DFT results

At the RPBE//rev-vdW-DF2 level, the NH2* + O* → NH* + OH* step on the (10-11) surface of Ru (remark: the barrier may be too low, as DFT didn't follow the whole path) shows a reaction barrier referenced to the separately adsorbed reactants of 0.99 eV.

According to optB88-vdW//rev-vdW-DF2, the reaction Ir(MeCp)(cod)* + H* → Ir(cod)* + MeCpH* on Ir(111) (MeCpH: 1-methylcyclopentadiene, cod: 1,5-cyclooctadiene) (remark: the same calculation in rev-vdW-DF2 missed its lab check; the saddle is only one stage's, and another may be higher; DFT didn't follow the whole path) has a reaction barrier referenced to the separately adsorbed reactants of 0.86 eV.

According to r2SCAN+rVV10//rev-vdW-DF2, the reaction Mo((CH3)3CN)2(N(CH3)2)2* + O* → Mo((CH3)3CN)2(CH3NCH2)(N(CH3)2)* + OH* on Mo(110) precovered with 4.6 O per nm² (1.75 nm² surface supercell) (remark: the same calculation in rev-vdW-DF2 missed its lab check on clean surfaces' barriers) has a reaction barrier referenced to the separately adsorbed reactants of 1.64 eV.

At the r2SCAN+rVV10//rev-vdW-DF2 level, the reaction TaCl5* + AlCl2* → TaCl4* + AlCl3* on the Al-terminated Al3Ta(110) surface (remark: the same calculation in rev-vdW-DF2 missed its lab check) shows a reaction barrier referenced to the separately adsorbed reactants of 0.03 eV.

According to RPBE//rev-vdW-DF2, the Langmuir–Hinshelwood step Al(CH3)3* + WCl5* → Al(CH3)3Cl* + WCl4* on W(110) (remark: only an estimate, as no saddle converged) has a reaction barrier referenced to the separately adsorbed reactants of 0.28 eV.

At the rev-vdW-DF2 level, the reaction CH3CH2C(O)CHCHCHCH* + O* → CH3CHC(O)CHCHCHCH* + OH* on Rh(111) (remark: this method missed its lab check; the barrier may be too low, as DFT didn't follow the whole path) shows a reaction barrier referenced to the separately adsorbed reactants of 0.88 eV.

At the RPBE//rev-vdW-DF2 level, the CH3* + O* → CH2* + OH* step on the (111) surface of Cu shows a reaction barrier referenced to the separately adsorbed reactants of 1.17 eV.

At the optB88-vdW//rev-vdW-DF2 level, the reaction TiCpCl2* + AlH(CH3)2Cl* → Ti(CH3)CpCl2* + AlH(CH3)Cl* on Al-terminated γ-TiAl(110) (remark: the same calculation in rev-vdW-DF2 missed its lab check; a bond is so stretched that an adsorbate may be little more than its pieces; the barrier may be far too high, as the path may not begin at the reactant's lowest pose; only an estimate, as no saddle converged; further bonds break past the saddle) shows a reaction barrier referenced to the separately adsorbed reactants of 1.25 eV.

According to optB88-vdW//rev-vdW-DF2, the CH3CHC* + O* → CH2CHC* + OH* step on the (0001) surface of Co (remark: the same calculation in rev-vdW-DF2 missed its lab check) has a reaction barrier referenced to the separately adsorbed reactants of 1.06 eV.

According to optB88-vdW//rev-vdW-DF2, N(CH3)2* + NH3* → HN(CH3)2* + NH2* on TiN(100) (N/Ti termination) (remark: the same calculation in rev-vdW-DF2 missed its lab check; a lower minimum lies just before the saddle; the top lies below the separated reactants or products) has a reaction barrier referenced to the separately adsorbed reactants of -0.10 eV.